First-principles data

one-shot HSE06 on r2SCAN+rVV10 orbitals and geometries gives a free-standing (111) film of 3 cation layers cut from polar orthorhombic (Pca21) HfO2 (polar axis c, 1×2 cell, with 1 × (O²⁻ added on the positive face and O²⁻ taken off on the negative face) per 90 Å² cell) (remark: not checked against measurements; the k-mesh can miss a band edge) an EA (bulk band edge, positive polar face) of 2.01 eV and an E<sub>vac</sub> − E<sub>CBM</sub>(bulk) at the negative polar face of 1.80 eV.